DFT results

an MFM capacitor of tetragonal (P4mm) BaTiO₃ (001) with its Co-terminated CoAl(001) top and bottom electrodes shorted (16 cation planes thick, ending in TiO2 below and BaO above, CsCl-type CoAl strained to fit the film, abrupt single-domain model, polarized away from the top interface, at the interface that the polarization points toward) was studied in r2SCAN+rVV10 (remark: not checked against measurements), where its O(film)–Co(electrode) contacts per unit interface area equals 12.7 per nm², its shortest O(film)–Co(electrode) distance equals 1.88 Å, its mean contact distance between the film's oxygen and the electrode's cobalt atoms equals 1.88 Å, its Ti(film)–Co(electrode) contacts per unit interface area equals 25.4 per nm², its shortest Ti(film)–Co(electrode) distance equals 2.66 Å and its mean contact distance between the film's titanium and the electrode's cobalt atoms equals 2.66 Å.